First-principles data

* trimethylsilylated α-cristobalite SiO₂(101) (2.4 OSiMe3/nm², 2.4 OH/nm²), surface O atom (bonded to H and Si, and to Al of the adsorbate; 3.4 Å below the adsorbate-free surface's top heavy atom) beside intact adsorbed AlMe3, adsorption density 0.61 nm⁻²: r2SCAN ΔSCF on r2SCAN+rVV10 geometries (remark: its lab check passed, but had no case like this; one of several forms of this termination) O 1s BE (vs. E_vac of the adsorbate-free surface, one-point calibration to experiment) 538.89 eV, ΔBE(O 1s) vs. the substrate peak 1.62 eV, initial-state term of ΔE_B(O 1s) relative to the substrate line 1.41 eV, O 1s XPS shift due to final-state effects, measured from the substrate's own peak 0.21 eV
* zinc-blende silicon carbide, Pt interstitial (Ptᵢ), chemical potentials referenced to the elemental phases: hybrid DFT (HSE06) (remark: a lower state may be missing; a hybrid suits this metal reservoir poorly; not checked against measurements) midgap formation energy 8.22 eV, favored charge state for the Fermi level at the gap center 1 e, defect formation energy of the +2 charge state for E_F at the valence band edge 6.28 eV, defect formation energy of the +1 charge state for E_F at the valence band edge 7.11 eV, defect formation energy of the 0 charge state for E_F at the valence band edge 8.29 eV
* gaseous ZrF4(AsH3), name: (arsine)tetrafluorozirconium: ωB97M-V//ωB97X-D3(BJ) √⟨r²⟩ of the excess-electron orbital at the anion's equilibrium structure 2.3 Å
* clean tungsten (110) surface, reaction HfCp(NMe2)3 → C11H22HfN3* + H* (by C-H scission; HfCp(NMe2)3 = (cyclopentadienyl)tris(dimethylamido)hafnium) at a full inhibitor layer of benzenethiol (bound by PhSH → C6H5* + S* + ½ H2; 2.0 per nm²), less one molecule per cell,, 1.48 nm² periodic slab model: r2SCAN+rVV10 partial charge of the reacting W atom at the transition state from Bader analysis 0.23 e, partial charge of the reacting C atom at the transition state from Bader analysis -0.41 e, partial charge of the reacting H atom at the transition state from Bader analysis -0.10 e